{"compound": "Ba₂LuO₆Ta", "space_group": "Fm3̄m, no. 225", "method": "DFT (LDA)", "frequency of the lowest Γ-point optical mode (negative values denote imaginary frequencies) [cm^-1]": -85.77}
{"compound": "Ge₅Si₃", "space_group": "Cm, no. 8", "system": "under biaxial strain of +1% in the (010) plane", "method": "DFT (r2SCAN)", "frequency of the lowest Γ-point optical mode (negative values denote imaginary frequencies) [cm^-1]": 76.68}
{"compound": "KLaSSe₂Sr", "space_group": "Cmcm, no. 63", "method": "DFT (r2SCAN)", "frequency of the lowest Γ-point optical mode (negative values denote imaginary frequencies) [cm^-1]": 36.05}
{"compound": "GeAs2Te4", "space_group": "R-3m", "system": "-1.2% uniaxial strain along [1-100]", "method": "r2SCAN+rVV10", "frequency of the lowest Γ-point optical mode (negative values denote imaginary frequencies) [cm^-1]": -65.87}
{"compound": "tetragonal YNbO4", "space_group": "I41/a", "system": "+1.5% uniaxial strain along [001]", "method": "DFT (PBEsol)", "frequency of the lowest Γ-point optical mode (negative values denote imaginary frequencies) [cm^-1]": 97.20, "average high-frequency dielectric constant": 4.824, "long-wavelength index of refraction (isotropic average)": 2.196, "Δn (ne − no)": -0.060}
{"compound": "CuMoO₄-III", "space_group": "P1̄, no. 2", "system": "under biaxial strain of -4.5% in the (010) plane", "method": "DFT (PBEsol)", "remark": "not the ground state; doubtful", "frequency of the lowest Γ-point optical mode (negative values denote imaginary frequencies) [cm^-1]": 117.5}
{"compound": "BiSe₄Tl₃", "space_group": "I4/mmm, no. 139", "method": "PET-MAD-S 1.6 (machine-learned potential)", "frequency of the lowest Γ-point optical mode (negative values denote imaginary frequencies) [cm^-1]": -67.95}
{"compound": "YCoAl5", "space_group": "P4/mmm", "system": "+3% uniaxial strain along [100]", "method": "MACE-MPA-0 (machine-learned potential)", "frequency of the lowest Γ-point optical mode (negative values denote imaginary frequencies) [cm^-1]": 133.8}
{"compound": "Al₄As₅B", "space_group": "R3m, no. 160", "method": "GFN1-xTB (tight binding)", "frequency of the lowest Γ-point optical mode (negative values denote imaginary frequencies) [cm^-1]": 22.89}
{"compound": "C₃NbTaV", "space_group": "P4mm, no. 99", "method": "DFT (PBEsol)", "frequency of the lowest Γ-point optical mode (negative values denote imaginary frequencies) [cm^-1]": 92.03}
{"compound": "CaINSr", "space_group": "P3̄m1, no. 164", "method": "MACE-MPA-0+D3(BJ) (machine-learned potential)", "frequency of the lowest Γ-point optical mode (negative values denote imaginary frequencies) [cm^-1]": 51.01}
{"compound": "BiIn₂Pt₄SbTi₄", "space_group": "I4̄, no. 82", "system": "uniaxial [110] strain of +4.5%", "method": "DFT (r2SCAN)", "frequency of the lowest Γ-point optical mode (negative values denote imaginary frequencies) [cm^-1]": 67.97}
{"compound": "Sc3BiSeTe5", "space_group": "Cm", "system": "-2% biaxial strain in the (100) plane", "method": "r2SCAN+rVV10", "frequency of the lowest Γ-point optical mode (negative values denote imaginary frequencies) [cm^-1]": 46.14}
{"compound": "O₁₂Sc₆W", "space_group": "R3̄, no. 148", "system": "+1.8% [11̄00]/[0001] shear strain", "method": "DFT (PBEsol)", "frequency of the lowest Γ-point optical mode (negative values denote imaginary frequencies) [cm^-1]": 129.3}
{"compound": "HfS₆Sn₂", "space_group": "R3̄, no. 148", "method": "HSE06+D3(BJ)", "frequency of the lowest Γ-point optical mode (negative values denote imaginary frequencies) [cm^-1]": 37.20}
{"compound": "MoNi₂P₂", "space_group": "P3̄m1, no. 164", "method": "DFT (PBEsol)", "frequency of the lowest Γ-point optical mode (negative values denote imaginary frequencies) [cm^-1]": 150.1}